BaPd3Au2 (P6/mmm), (21-30) slab; r²SCAN; electron work function 3.59 eV